Within transition-state theory on rev-vdW-DF2//r²SCAN+rVV10, the reaction SiH2Cl2(g) → SiHCl2* + H* (dissociative adsorption) at two neighbouring rebonded atoms at a step's foot (bare Si and bare Si) on Si(001)-(2×1) with SB steps having rebonded edges and H passivation away from the reaction site (surface supercell of 4.73 nm²) (remark: r2SCAN+rVV10 missed its lab check on barriers; a barrierless path may exist) is found to have a log10 of the reaction rate per free site in s⁻¹ from the gas at 1 Torr and 600 °C of 4.5, a log10 of the reaction rate per free site in s⁻¹ from the gas at 1 Torr and 800 °C of 4.1 and a log10 of the reaction rate per free site in s⁻¹ from the gas at 1 Torr and 1000 °C of 3.9. The etch step (*CH2)2(*O)SiF + CH3F(g) → (*CH2)(*O)SiF2 + *CH2(CH3) (CH3F breaking the Si-C back bond; CH2 in place of two of the site's O neighbours) on hydroxylated low-cristobalite SiO2(101) with 4.9 non-geminal silanols per nm² (cell area 1.63 nm²) was studied in transition-state theory on HSE06-D3(BJ)//r²SCAN+rVV10 (remark: r2SCAN+rVV10 missed its lab check on barriers), where its log10 of the reaction rate per free site (s⁻¹) from the gas at 1 Torr and 25 °C equals -53.6, its log10 of the reaction rate per free site (s⁻¹) from the gas at 1 Torr and 250 °C equals -29.8, its log10 of the reaction rate per free site (s⁻¹) from the gas at 1 Torr and 600 °C equals -16.9, its log10 of the rate constant (s⁻¹) from the adsorbed state at 25 °C equals -50.0, its log10 of the rate constant (s⁻¹) from the adsorbed state at 250 °C equals -23.7 and its log10 of the rate constant (s⁻¹) from the adsorbed state at 600 °C equals -9.6. The reaction SiH2Cl2(g) → SiHCl2* + H* (dissociative adsorption) at the two atoms of one dimer (bare Ge and bare Ge) on clean Si(001)-2×1, with its top two layers of Ge (2.36 nm² cell) was studied in transition-state theory on HSE06-D3(BJ)//r²SCAN+rVV10 (remark: r2SCAN+rVV10 missed its lab check on barriers), where its log10 of the reaction rate per free site in s⁻¹ from the gas at 1 Torr and 400 °C equals 0.4, its log10 of the reaction rate per free site in s⁻¹ from the gas at 1 Torr and 600 °C equals 0.6, its log10 of the reaction rate per free site in s⁻¹ from the gas at 1 Torr and 800 °C equals 0.8, its log10 of the reaction rate per free site in s⁻¹ from the gas at 1 Torr and 1000 °C equals 1.0, its log10 of the rate constant in s⁻¹ from the adsorbed state at 400 °C equals 7.0 and its log10 of the rate constant in s⁻¹ from the adsorbed state at 600 °C equals 8.0. The reaction SiHCl(g) + H* → SiH2Cl* (insertion in a surface bond) at a surface Si atom at a step's edge on H-covered 4H-SiC(000-1) with bilayer steps (2.62 nm² cell) was studied in transition-state theory on ωB97M-V//r²SCAN+rVV10 (remark: not checked against measurements), where its log10 of the reaction rate per free site in s⁻¹ from the gas at 1 Torr and 1100 °C equals 2.2, its log10 of the reaction rate per free site in s⁻¹ from the gas at 1 Torr and 1350 °C equals 2.3, its log10 of the reaction rate per free site in s⁻¹ from the gas at 1 Torr and 1600 °C equals 2.3, its log10 of the rate constant in s⁻¹ from the adsorbed state at 1100 °C equals 10.2, its log10 of the rate constant in s⁻¹ from the adsorbed state at 1350 °C equals 10.5 and its log10 of the rate constant in s⁻¹ from the adsorbed state at 1600 °C equals 10.7.